Computed values

Crystal & Symmetry & System & Theory & Average nearest-neighbor distance [Å] & z$_{max}$ − z$_{min}$ of the slab's atomic positions [Å] & Separation of the closest pair of atoms [Å] \\
\hline
Rb$_2$CaSn$_2$Se$_4$ & C2/m, monoclinic & (010)-oriented surface, film thickness 4.2 Å & r2SCAN meta-GGA & 2.773 & 3.828 & 2.559 \\